Calculated properties

wurtzite zinc(II) oxide [P63mc, #186], substitutional Fe impurity at the Zn site, μ_tot(q = +1) = 5 μB, μ_tot(q = 0) = 4 μB; HISS + one-dimensional multiphonon theory with HSE06 coupling (remark: other routes probably dominate; such values missed their lab check badly, and real capture can be far faster); electron-capture cross section of the +1 charge state at 300 K, direct multiphonon process 1.2e-16 cm²; direct multiphonon hole capture cross-section at 300 K, charge state 0 6.8e-23 cm²
wurtzite aluminum nitride, substitutional Sb impurity at the N site, μ_tot(q = 0) = 0 μB, μ_tot(q = -1) = 1 μB; HISS + one-dimensional multiphonon theory with HSE06 coupling (remark: such values missed their lab check badly, and real capture can be far faster); electron-capture cross section of the 0 charge state at 300 K, direct multiphonon process 9.4e-16 cm²
silicon-I, substitutional Sn impurity paired with a substitutional Zn impurity, μ_tot(q = 0) = 0 μB, μ_tot(q = -1) = 1 μB; HSE06 + one-dimensional multiphonon theory (remark: from an extrapolated curve; other routes probably dominate; such values missed their lab check badly, and real capture can be far faster); electron-capture cross section of the 0 charge state at 300 K, direct multiphonon process 2.2e-23 cm²; electron-capture cross section of the 0 charge state at 450 K, direct multiphonon process 1.2e-21 cm²; electron capture coefficient Cn at 300 K by direct multiphonon capture, initial charge state 0 4.6e-16 cm³/s; Ea of the electron capture cross section around 300 K, defect initially in charge state 0 0.25 eV
cassiterite (stannic oxide), substitutional Cr impurity at the Sn site, μ_tot(q = +2) = 2 μB, μ_tot(q = +1) = 1 μB; HSE06 + one-dimensional multiphonon theory (remark: the spin is unsure; from an extrapolated curve; other routes probably dominate; such values missed their lab check badly, and real capture can be far faster); electron-capture cross section of the +2 charge state at 300 K, direct multiphonon process 3.5e-22 cm²; electron-capture cross section of the +2 charge state at 150 K, direct multiphonon process 4.1e-23 cm²; electron-capture cross section of the +2 charge state at 450 K, direct multiphonon process 2.3e-21 cm²; electron capture coefficient Cn at 300 K by direct multiphonon capture, initial charge state +2 8.7e-15 cm³/s; Ea of the electron capture cross section around 300 K, defect initially in charge state +2 0.11 eV
4H-silicon carbide [P63mc, #186], antisite Si on the C sublattice paired with a H interstitial defect, quasi-cubic (k) C site, total magnetic moment 0 μB for q = +1 and 1 μB for q = 0, metastable configuration for q = 0; r²SCAN + one-dimensional multiphonon theory with HSE06 coupling (remark: one charge is never the lowest (negative U); other routes probably dominate; such values missed their lab check badly, and real capture can be far faster); direct multiphonon hole capture cross-section at 300 K, charge state 0 6.6e-18 cm²
hexagonal gallium(III) nitride, substitutional Sc impurity at the Ga site paired with a F interstitial defect, μ_tot(q = 0) = 1 μB, μ_tot(q = -1) = 0 μB; r²SCAN + one-dimensional multiphonon theory with HSE06 coupling (remark: one charge is never the lowest (negative U); other routes probably dominate; such values missed their lab check badly, and real capture can be far faster); electron-capture cross section of the 0 charge state at 300 K, direct multiphonon process 4.7e-19 cm²
bixbyite indium sesquioxide [Ia-3, #206], H interstitial defect paired with an O self-interstitial, spin state with total moment 1 μB for defect charge +2 and 0 μB for defect charge +1, metastable form of the defect at charge +2; HSE06 + one-dimensional multiphonon theory (remark: the pair isn't bound at some charges; the host also self-traps holes; from an extrapolated curve; the repulsion is overstated; such values missed their lab check badly, and real capture can be far faster); direct multiphonon hole capture cross-section at 300 K, charge state +1 1.2e-24 cm²; direct multiphonon hole capture cross-section at 450 K, charge state +1 8.8e-23 cm²; nonradiative hole capture coefficient at 300 K, direct multiphonon emission, for a centre initially in charge state +1 6.4e-18 cm³/s
HfZrO4 [Pc], Ta on Hf's site next to interstitial H, net spin 1 μB at charge -1 and 0 μB at charge -2, in a metastable form at charge -2; r²SCAN + one-dimensional multiphonon theory with HSE06 coupling (remark: such values missed their lab check badly, and real capture can be far faster); electron-capture cross section of the -1 charge state at 300 K, direct multiphonon process 1.8e-19 cm²
monoclinic HfO2 [P21/c], interstitial Ni, net spin 0 μB at charge +2 and 1 μB at charge +1; HSE06 + one-dimensional multiphonon theory (remark: a lower electronic state was found; the host also self-traps holes; such values missed their lab check badly, and real capture can be far faster); direct multiphonon hole capture cross-section at 300 K, charge state +1 9.3e-22 cm²; direct multiphonon hole capture cross-section at 150 K, charge state +1 2.8e-23 cm²; direct multiphonon hole capture cross-section at 450 K, charge state +1 1.1e-20 cm²; nonradiative hole capture coefficient at 300 K, direct multiphonon emission, for a centre initially in charge state +1 6.1e-15 cm³/s; activation energy of the hole capture cross section near 300 K for charge state +1 0.15 eV
β-gallia [C2/m, #12], substitutional Ca impurity at the Ga site paired with the Ga vacancy, at Ga sites with 4 O neighbors (average 1.84 Å) and 6 O neighbors (average 2.00 Å), spin moment 1 μB in the +1 charge state and 2 μB in the 0 charge state; DD-r²SCAN + one-dimensional multiphonon theory with HSE06 coupling (remark: the same atoms are lower as another defect; the spin is unsure; may be a broken-symmetry spin state; the carrier's state changes on the way, so the curve is extrapolated; from an extrapolated curve; other routes probably dominate; such values missed their lab check badly, and real capture can be far faster); electron-capture cross section of the +1 charge state at 300 K, direct multiphonon process 1.4e-23 cm²
diamond (carbon), substitutional Be impurity paired with a H interstitial defect, μ_tot(q = 0) = 1 μB, μ_tot(q = -1) = 0 μB; HISS + one-dimensional multiphonon theory with HSE06 coupling (remark: from an extrapolated curve; other routes probably dominate; near or past the s-wave limit, so it only shows fast capture; such values missed their lab check badly, and real capture can be far faster); direct multiphonon hole capture cross-section at 300 K, charge state -1 2.8e-14 cm²
α-quartz silicon dioxide, substitutional C impurity at the O site paired with a substitutional P impurity at the Si site, μ_tot(q = 0) = 1 μB, μ_tot(q = -1) = 0 μB; DD-r²SCAN + one-dimensional multiphonon theory with HSE06 coupling (remark: depends on where the coupling is taken; such values missed their lab check badly, and real capture can be far faster); electron-capture cross section of the 0 charge state at 300 K, direct multiphonon process 4.1e-23 cm²
zinc-blende SiGe [F-43m], vacancy of Ge next to interstitial O, an ordered alloy, net spin 1 μB at charge -1 and 0 μB at charge -2; HISS + one-dimensional multiphonon theory with HSE06 coupling (remark: the same atoms are lower as another defect; such values missed their lab check badly, and real capture can be far faster); electron-capture cross section of the -1 charge state at 300 K, direct multiphonon process 1.4e-16 cm²
monoclinic ZrO2 [P21/c], Cl on O's site, on the O site with 3 Zr neighbours at a mean 2.09 Å, net spin 0 μB at charge +1 and 1 μB at charge 0; HSE06 + one-dimensional multiphonon theory (remark: from an extrapolated curve; near or past the s-wave limit, so it only shows fast capture; such values missed their lab check badly, and real capture can be far faster); electron-capture cross section of the +1 charge state at 300 K, direct multiphonon process 3.9e-13 cm²; electron-capture cross section of the +1 charge state at 150 K, direct multiphonon process 7.3e-13 cm²; electron-capture cross section of the +1 charge state at 450 K, direct multiphonon process 2.8e-13 cm²; electron capture coefficient Cn at 300 K by direct multiphonon capture, initial charge state +1 2.6e-06 cm³/s; Ea of the electron capture cross section around 300 K, defect initially in charge state +1 -0.02 eV
monoclinic IGZO [P2/m, #10], In vacancy paired with a H interstitial defect, cation-ordered structure, In site coordinated by 6 O, average distance 2.19 Å, total magnetic moment 1 μB for q = +1 and 0 μB for q = 0; r²SCAN + one-dimensional multiphonon theory with HSE06 coupling (remark: one charge is never the lowest (negative U); the spin is unsure; from an extrapolated curve; such values missed their lab check badly, and real capture can be far faster); direct multiphonon hole capture cross-section at 300 K, charge state 0 5.5e-16 cm²
zinc-blende gallium(III) arsenide, Ta interstitial defect, μ_tot(q = +2) = 3 μB, μ_tot(q = +1) = 2 μB; HSE06 + one-dimensional multiphonon theory (remark: from an extrapolated curve; other routes probably dominate; such values missed their lab check badly, and real capture can be far faster); electron-capture cross section of the +2 charge state at 300 K, direct multiphonon process 3.6e-16 cm²; electron-capture cross section of the +2 charge state at 150 K, direct multiphonon process 6.3e-17 cm²; electron-capture cross section of the +2 charge state at 450 K, direct multiphonon process 6.7e-16 cm²; electron capture coefficient Cn at 300 K by direct multiphonon capture, initial charge state +2 1.7e-08 cm³/s; Ea of the electron capture cross section around 300 K, defect initially in charge state +2 0.05 eV
hexagonal La2O3 [P-3m1], Ge on La's site, net spin 1 μB at charge -2 and 0 μB at charge -3; HSE06 + one-dimensional multiphonon theory (remark: one charge is never the lowest (negative U); it has rearranged away from the named sites; such values missed their lab check badly, and real capture can be far faster); electron-capture cross section of the -2 charge state at 300 K, direct multiphonon process 6.5e-18 cm²; electron-capture cross section of the -2 charge state at 150 K, direct multiphonon process 1.3e-18 cm²; electron-capture cross section of the -2 charge state at 450 K, direct multiphonon process 1.2e-17 cm²; electron capture coefficient Cn at 300 K by direct multiphonon capture, initial charge state -2 7.4e-11 cm³/s; Ea of the electron capture cross section around 300 K, defect initially in charge state -2 0.05 eV
rhombohedral lanthanum aluminum oxide [R-3c, #167], substitutional Bi impurity at the Al site, μ_tot(q = +1) = 1 μB, μ_tot(q = 0) = 0 μB; r²SCAN + one-dimensional multiphonon theory with HSE06 coupling (remark: one charge is never the lowest (negative U); depends on where the coupling is taken; such values missed their lab check badly, and real capture can be far faster); direct multiphonon hole capture cross-section at 300 K, charge state 0 1.6e-18 cm²
alpha-Al2O3 [R-3c], Cu on Al's site, net spin 2 μB at charge 0 and 1 μB at charge -1; r²SCAN + one-dimensional multiphonon theory with HSE06 coupling (remark: other routes probably dominate; such values missed their lab check badly, and real capture can be far faster); direct multiphonon hole capture cross-section at 300 K, charge state -1 3.7e-20 cm²
rutile titania [P42/mnm, #136], substitutional Re impurity at the Ti site, spin state with total moment 1 μB for defect charge +2 and 2 μB for defect charge +1, metastable form of the defect at charge +1; DD-r²SCAN + one-dimensional multiphonon theory with HSE06 coupling (remark: depends on the cell's size; from an extrapolated curve; other routes probably dominate; depends on where the coupling is taken; such values missed their lab check badly, and real capture can be far faster); electron-capture cross section of the +2 charge state at 300 K, direct multiphonon process 5.9e-19 cm²
tetragonal SrTiO3 [I4/mcm], Hg on Ti's site, net spin 1 μB at charge -1 and 0 μB at charge -2; DD-r²SCAN + one-dimensional multiphonon theory with HSE06 coupling (remark: one charge is never the lowest (negative U); the carrier changes its orbital on the way; depends on the cell's size; may include a distortion of the host itself; from an extrapolated curve; other routes probably dominate; such values missed their lab check badly, and real capture can be far faster); direct multiphonon hole capture cross-section at 300 K, charge state -2 4.5e-15 cm²
cubic Y2O3 [Ia-3], Co on Y's site, on the Y site with 6 O neighbours at a mean 2.28 Å, net spin 4 μB at charge 0 and 3 μB at charge -1; r²SCAN + one-dimensional multiphonon theory with HSE06 coupling (remark: the carrier changes its orbital on the way; a real capture probably passes through an excited state; the host also self-traps holes; from an extrapolated curve; near or past the s-wave limit, so it only shows fast capture; such values missed their lab check badly, and real capture can be far faster); direct multiphonon hole capture cross-section at 300 K, charge state -1 1.7e-14 cm²
zinc-blende indium(III) phosphide, substitutional W impurity at the In site, μ_tot(q = +1) = 2 μB, μ_tot(q = 0) = 1 μB; HISS + one-dimensional multiphonon theory with HSE06 coupling (remark: other routes probably dominate; such values missed their lab check badly, and real capture can be far faster); electron-capture cross section of the +1 charge state at 300 K, direct multiphonon process 1.6e-21 cm²
MgO [Fm-3m], Hf on Mg's site, net spin 0 μB at charge +2 and 1 μB at charge +1; HSE06 + one-dimensional multiphonon theory (remark: from an extrapolated curve; other routes probably dominate; such values missed their lab check badly, and real capture can be far faster); electron-capture cross section of the +2 charge state at 300 K, direct multiphonon process 6.7e-17 cm²; electron-capture cross section of the +2 charge state at 150 K, direct multiphonon process 1.4e-16 cm²; electron-capture cross section of the +2 charge state at 450 K, direct multiphonon process 4.3e-17 cm²; electron capture coefficient Cn at 300 K by direct multiphonon capture, initial charge state +2 1.3e-09 cm³/s; Ea of the electron capture cross section around 300 K, defect initially in charge state +2 -0.03 eV